Computed values

orthorhombic Ru<sub>3</sub>Sc<sub>2</sub>ZrP<sub>3</sub> (Amm2) by GGA-PBE -> mean Zr–neighbor distance (11 nearest neighbors) 2.848 Å
orthorhombic GaSc<sub>5</sub>ZrTe<sub>2</sub> (Amm2) by r²SCAN -> mean Zr–neighbor distance (11 nearest neighbors) 3.123 Å